Pb3Sn2SeTe4 (space group I4mm, tetragonal), pressurized to 3 GPa | PET-OMat-S (machine-learned potential) | lowest optical phonon at the zone centre (negative if imaginary) 15.00 cm⁻¹